Q: What does RPBE-D3//r2SCAN+rVV10 give for CoCp(CO)2 adsorbed on Ge(100)-(2×1), with one OH and one H on each dimer, and every OH on the same side of the row (coverage 0.78 per nm², reacted: CoC7H6O3 (with OH from the surface, on Ge)) (remark: not checked against measurements; other products may be lower)?
A: The reactive adsorption energy from the gas (negative if exothermic) is -0.69 eV.

Task: estimate the RPBE-D3//r2SCAN+rVV10 result for Hf(OiPr)4 adsorbed on Si0.5Ge0.5(100)-(2×1), with one H on each dimer atom (coverage 0.41 per nm², reacted: its Hf on 1 Ge, 1 of its O on 1 Si, inserted into a surface bond, and in the surface 1 Ge-Si bond opened) (remark: not checked against measurements; one random arrangement of the alloy; counts from the monomer, though the vapour can be largely dimers; other products may be lower).
Answer: reactive adsorption energy from the gas (negative if exothermic) -0.62 eV